[r2SCAN+U+rVV10] 2H-CuScO2: mass per unit volume = 4.61 g/cc, energy above the convex hull of competing phases = 7 meV per atom
[r2SCAN+rVV10] orthorhombic CuSe3Br in #53: mass per unit volume = 5.08 g/cc, energy above the convex hull of competing phases = 13 meV per atom, cohesive energy per atom = 2.92 eV atom⁻¹
[r2SCAN] triclinic Ag16Hg7RhGe8O32 in #1: mass per unit volume = 7.66 g/cc, energy above the convex hull of competing phases = 91 meV per atom, cohesive energy per atom = 3.54 eV atom⁻¹
[r2SCAN] tetragonal Mn2FeAl3 in #123: mass per unit volume = 5.15 g/cc, energy above the convex hull of competing phases = 17 meV per atom, cohesive energy per atom = 3.93 eV atom⁻¹, electronic density of states at the Fermi level N(EF) = 0.48 per eV per atom
[r2SCAN] trigonal PtAs in #164: mass per unit volume = 11.56 g/cc, energy above the convex hull of competing phases = 54 meV per atom, cohesive energy per atom = 4.67 eV atom⁻¹, electronic density of states at the Fermi level N(EF) = 0.36 per eV per atom
[r2SCAN] trigonal SrLa4Si3O13 in #147, no spin: mass per unit volume = 5.25 g/cc, cohesive energy per atom = 6.83 eV atom⁻¹
[r2SCAN+rVV10] rhombohedral KZrS2 in #166: mass per unit volume = 3.64 g/cc, energy above the convex hull of competing phases = -1 meV per atom, cohesive energy per atom = 5.05 eV atom⁻¹, electronic density of states at the Fermi level N(EF) = 0.40 per eV per atom
[r2SCAN] monoclinic VO(AsO4) in #14: mass per unit volume = 4.01 g/cc, energy above the convex hull of competing phases = 7 meV per atom, cohesive energy per atom = 4.96 eV atom⁻¹
[r2SCAN] orthorhombic Sc5As4Te in #71: mass per unit volume = 5.04 g/cc, energy above the convex hull of competing phases = 31 meV per atom, cohesive energy per atom = 4.94 eV atom⁻¹, electronic density of states at the Fermi level N(EF) = 0.21 per eV per atom
[r2SCAN] Co2AlGe in Fm-3m: mass per unit volume = 7.85 g/cc, energy above the convex hull of competing phases = 56 meV per atom, cohesive energy per atom = 4.50 eV atom⁻¹, electronic density of states at the Fermi level N(EF) = 0.27 per eV per atom
[r2SCAN] Y3Pd12Bi in P4/mmm: mass per unit volume = 10.58 g/cc, energy above the convex hull of competing phases = 1 meV per atom, cohesive energy per atom = 4.71 eV atom⁻¹, electronic density of states at the Fermi level N(EF) = 0.29 per eV per atom
[r2SCAN] tetragonal CaPd5Te in #123: mass per unit volume = 9.15 g/cc, energy above the convex hull of competing phases = 70 meV per atom, cohesive energy per atom = 4.03 eV atom⁻¹, electronic density of states at the Fermi level N(EF) = 0.34 per eV per atom
[r2SCAN] cubic FeSi2 in #225: mass per unit volume = 4.80 g/cc, energy above the convex hull of competing phases = 205 meV per atom, cohesive energy per atom = 4.75 eV atom⁻¹, electronic density of states at the Fermi level N(EF) = 0.76 per eV per atom; vs experiment: FeSi2 (Cmce): density = 4.9 g/cm³ (300 K)
[r2SCAN] rhombohedral La2Ag2Zn15 in #166: mass per unit volume = 7.74 g/cc, energy above the convex hull of competing phases = -3 meV per atom, cohesive energy per atom = 2.16 eV atom⁻¹, electronic density of states at the Fermi level N(EF) = 0.37 per eV per atom
[r2SCAN] monoclinic Ba2UO2(PO4)2 in #12: mass per unit volume = 5.19 g/cc, energy above the convex hull of competing phases = 6 meV per atom, cohesive energy per atom = 6.08 eV atom⁻¹
[r2SCAN] Pt2Mo-type VNi2 in #71: mass per unit volume = 8.39 g/cc, energy above the convex hull of competing phases = -10 meV per atom, cohesive energy per atom = 4.88 eV atom⁻¹, electronic density of states at the Fermi level N(EF) = 0.82 per eV per atom
[r2SCAN] HfZr2N4 in Pnma: mass per unit volume = 8.43 g/cc, energy above the convex hull of competing phases = 78 meV per atom, cohesive energy per atom = 7.03 eV atom⁻¹
[r2SCAN+rVV10] rosiaite-type CaSb2O6: mass per unit volume = 5.29 g/cc, energy above the convex hull of competing phases = -66 meV per atom, cohesive energy per atom = 4.86 eV atom⁻¹
[r2SCAN] monoclinic Rb2CN2 in #12: mass per unit volume = 3.39 g/cc, energy above the convex hull of competing phases = -286 meV per atom, cohesive energy per atom = 4.30 eV atom⁻¹
[r2SCAN] hexagonal La5Ge3 in #193: mass per unit volume = 6.17 g/cc, energy above the convex hull of competing phases = 39 meV per atom, cohesive energy per atom = 4.73 eV atom⁻¹, electronic density of states at the Fermi level N(EF) = 0.68 per eV per atom
[HSE06] orthorhombic Bi24V2O41 in #16: mass per unit volume = 8.72 g/cc, energy above the convex hull of competing phases = -4 meV per atom
[optB86b-vdW] monoclinic Pb2HgO2I2 in #12: mass per unit volume = 8.28 g/cc, energy above the convex hull of competing phases = -42 meV per atom
[r2SCAN] triclinic Ho2CuSi4O12 in #2: mass per unit volume = 5.03 g/cc, energy above the convex hull of competing phases = 8 meV per atom
[r2SCAN+U+rVV10] NiSb2O4 in P42/mbc: mass per unit volume = 5.86 g/cc, energy above the convex hull of competing phases = -24 meV per atom
[r2SCAN+rVV10] cubic Tl3VSe4 in #217: mass per unit volume = 7.05 g/cc, energy above the convex hull of competing phases = -47 meV per atom, cohesive energy per atom = 3.48 eV atom⁻¹
[r2SCAN] scheelite-type ThGeO4: mass per unit volume = 7.97 g/cc, energy above the convex hull of competing phases = -4 meV per atom, cohesive energy per atom = 6.51 eV atom⁻¹; vs experiment: density = 7.98 g/cm³ (scheelite (α), directly measured density)
[r2SCAN+rVV10] hexagonal MnAl2Si in #194: mass per unit volume = 4.19 g/cc, energy above the convex hull of competing phases = 60 meV per atom, cohesive energy per atom = 4.14 eV atom⁻¹, electronic density of states at the Fermi level N(EF) = 0.31 per eV per atom
[r2SCAN+rVV10] CePdBi in F-43m: mass per unit volume = 9.51 g/cc, energy above the convex hull of competing phases = -71 meV per atom, cohesive energy per atom = 4.78 eV atom⁻¹
[r2SCAN] AgPdZr2F11 in C2/m: mass per unit volume = 4.32 g/cc, energy above the convex hull of competing phases = 22 meV per atom, cohesive energy per atom = 4.99 eV atom⁻¹
[r2SCAN] tetragonal ordered ZnSe0.2S0.8 in #82: mass per unit volume = 4.40 g/cc, energy above the convex hull of competing phases = 4 meV per atom, cohesive energy per atom = 3.11 eV atom⁻¹
[r2SCAN+rVV10] Ag2Al2TeSe3 in C2: mass per unit volume = 5.13 g/cc, energy above the convex hull of competing phases = 29 meV per atom, cohesive energy per atom = 3.68 eV atom⁻¹
[r2SCAN+rVV10] InSbSe in C2/m: mass per unit volume = 5.54 g/cc, energy above the convex hull of competing phases = 225 meV per atom, cohesive energy per atom = 2.93 eV atom⁻¹